Computed values

With r2SCAN+rVV10//rev-vdW-DF2, we obtain for acac loss from adsorbed Rh(acac)(CO)2, giving Rh(CO)2* and acac*, over Rh(111) at a precoverage of 7.6 CO per nm² (1.57 nm² cell, acac: acetylacetonate) (remark: the same calculation in rev-vdW-DF2 missed its lab check on clean surfaces' barriers; the barrier may be far too high, as the path may not begin at the reactant's lowest pose; the barrier may be far too high, as the top wasn't joined to the reactant; no saddle, as the path falls straight to the products; the slab's lower magnetic state isn't used) an energy barrier of the proposed pathway from the adsorbed reactant of 1.15 eV and an Ea,app along the proposed path (gas-phase reactant as reference) of -1.81 eV.